Mg3Pd in Fm-3m, No. 225
functional: DFT (r2SCAN)
magnetization M: 0.00 μB per atom